{"compound": "monoclinic HfO2", "space_group": "P21/c, #14", "system": "pair made of substitutional Sn on the Hf site and substitutional Sn on the Hf site, global-minimum configuration found for each charge state", "method": "r2SCAN", "remark": "not checked against measurements", "relaxation volume in charge state 0 [Å³]": 1.0, "rate of change of formation energy with (001) in-plane biaxial tensile strain at charge 0 [meV/%]": 45, "strain derivative of the defect formation energy under uniaxial tension along [100], charge state 0 [meV/%]": -4}
{"compound": "splitting of surface-bound Si2H6 into adsorbed SiH3SiH2 and one hydrogen adatom on the silicon-terminated (10-12) face of TaSi2 precovered with 9.2 chlorine atoms per square nanometer", "system": "surface cell area 1.53 nm²", "method": "rev-vdW-DF2", "remark": "this method missed its lab check on clean surfaces' barriers; the surface itself rearranges; the layer rearranges into a higher form than its reference, and a lower one may exist; the layer has a lower arrangement that the search missed; counts from the reactant's rearranged layer; the top may be too high, as its layer is in a higher form than the reactant's; may include a further rebuilding of the surface; the layer is metastable; no saddle was found on the path", "height of the proposed path's energy maximum above the individually adsorbed products [eV]": 0.80}
{"compound": "Cu", "space_group": "Fm-3m", "system": "K migration by the vacancy mechanism, on Cu's site, paired with a vacancy of Cu", "method": "RPBE on r2SCAN geometries", "remark": "not checked against measurements", "migration energy for three-dimensional diffusion [eV]": 1.06, "highest saddle-point energy for solute jumps, relative to the most stable solute–vacancy pair [eV]": 1.06, "binding energy of the solute–vacancy pair (positive values mean binding) [eV]": 1.02}
{"compound": "amorphous Ga-Zn oxide (Ga:Zn = 2:1)", "system": "O atom (bonded to 2 Ga and 1 Zn; to 3 Ga and 1 Zn without the defect; 2.04 Å from the defect) at an O vacancy (charge +2; the missing O was bonded to 2 Ga and 1 Zn; nearest metals Zn at 1.7 Å, Ga at 2.2 Å, Ga at 2.6 Å, Ga at 3.1 Å and Zn at 3.1 Å)", "method": "HSE06 on r2SCAN geometries", "remark": "such values missed their lab check; a learned potential made the glass; includes a lasting rearrangement of the glass; the sign means little, as η is near 1", "electric quadrupole coupling constant C_Q of the O-17 nucleus [MHz]": -3.97}